formula, space group, system, functional, result
Ge5Si3C6, Cm, "Al substituting for Si (site 3 of 3), 1 in 9", r²SCAN+SOC, "near-Fermi-level density of states (DOS, window half-width ≈ 0.4 eV) 0.130 states/eV per atom"
CuMn4GaSe8, I-4m2, "neutral Se vacancy (next to 1 Cu and 3 Mn), 28-atom cell", hybrid DFT (HSE06), "near-Fermi-level density of states (DOS, window half-width ≈ 0.4 eV) 0.232 states/eV per atom; degree of spin polarisation around EF 94.40 %; net spin magnetization integrated over the cell 33.97 μ_B; maximum spin magnetic moment on a single atom 4.283 μ_B"
Ga₆MnZn₆, "C2/m, No. 12", -, MVS, "near-Fermi-level density of states (DOS, window half-width ≈ 0.4 eV) 0.346 states/eV per atom; degree of spin polarisation around EF -21.06 %; maximum spin magnetic moment on a single atom 3.210 μ_B"
Bi₃Ga₃Y₁₀, "P6̄2m, No. 189", "point defect Lu_Y (next to 3 Bi, 2 Ga and 10 Y), 1 in 20", DFT (PBEsol), "near-Fermi-level density of states (DOS, window half-width ≈ 0.4 eV) 0.784 states/eV per atom"
NbMo3Al2C2, P3m1, -, revTPSS, "near-Fermi-level density of states (DOS, window half-width ≈ 0.4 eV) 0.517 states/eV per atom"
Sc₄SiTe₃, "P2/c, No. 13", "point defect Se_Te (site 1 of 3), 1 in 12", DFT (r2SCAN), "near-Fermi-level density of states (DOS, window half-width ≈ 0.4 eV) 0.451 states/eV per atom"
Ge₂Sc, "C2/c, No. 15", -, hybrid DFT (HSE06), "near-Fermi-level density of states (DOS, window half-width ≈ 0.4 eV) 0.331 states/eV per atom"
CoCuNi₂, "P4/mmm, No. 123", "point defect Pd_Cu, 1 in 8", DFT (PBEsol), "near-Fermi-level density of states (DOS, window half-width ≈ 0.4 eV) 1.024 states/eV per atom; degree of spin polarisation around EF -55.65 %; net spin magnetization integrated over the cell 22.39 μ_B; maximum spin magnetic moment on a single atom 1.738 μ_B"
Al₄GdGe₂Ni, "R3̄m, No. 166", "point defect Si_Ge, 1 in 8", DFT (PBEsol), "near-Fermi-level density of states (DOS, window half-width ≈ 0.4 eV) 0.283 states/eV per atom; net spin magnetization integrated over the cell 27.77 μ_B; maximum spin magnetic moment on a single atom 6.959 μ_B"
MoNb₈V₂, "C2/m, No. 12", -, r²SCAN+D3(BJ), "near-Fermi-level density of states (DOS, window half-width ≈ 0.4 eV) 1.225 states/eV per atom"
Ir₅Ti, "Cmmm, No. 65", -, MS-B86bl, "near-Fermi-level density of states (DOS, window half-width ≈ 0.4 eV) 0.805 states/eV per atom"
Ti5In3, P63/mcm, "Pb substituting for In, 1 in 12", DFT (PBEsol), "near-Fermi-level density of states (DOS, window half-width ≈ 0.4 eV) 1.145 states/eV per atom"